First-principles data

formula; space group; case; functional; result
NaCdAsO4; I-4; on the lattice of NaZnAsO4; r2SCAN+D4; "lowest zone-center optical phonon frequency (negative if imaginary) 115.3 1/cm; direction-averaged optical dielectric constant 3.034; zero-frequency electronic refractive index (directional average) 1.742; birefringence (ne − no) 0.012"
Mg₄InNbO₈; F4̄3m; -; PET-MAD-S 1.6 (machine-learned potential); "lowest zone-center optical phonon frequency (negative if imaginary) 132.2 1/cm; average κL at 300 K 10.04 W/m·K; average κL at 300 K (isotopically pure) 10.07 W/m·K"
ScRhAu₂; P4/mmm; -; PET-OMat-S (machine-learned potential); lowest zone-center optical phonon frequency (negative if imaginary) 88.76 1/cm
InGeTe₂; R3̄m; +1.5% biaxial strain in the (0001) plane; r²SCAN; lowest zone-center optical phonon frequency (negative if imaginary) 11.52 1/cm
Ca₄PAsBr₂; P2/m; -; PET-OMAD-S (machine-learned potential); lowest zone-center optical phonon frequency (negative if imaginary) 62.85 1/cm
RbCu2VS4; Ama2; -; HSE; lowest zone-center optical phonon frequency (negative if imaginary) 38.70 1/cm
Ba₂CN₂BrI; Cm; -; GGA-PBEsol; "lowest zone-center optical phonon frequency (negative if imaginary) 48.14 1/cm; direction-averaged optical dielectric constant 3.659; zero-frequency electronic refractive index (directional average) 1.913"
Be2Zn3Se4Te; R3m; -; PET-MAD-S 1.6 (machine-learned potential); "lowest zone-center optical phonon frequency (negative if imaginary) 42.03 1/cm; average κL at 300 K 17.01 W/m·K; κL perpendicular to c at 300 K 19.34 W/m·K; average κL at 300 K (isotopically pure) 18.16 W/m·K"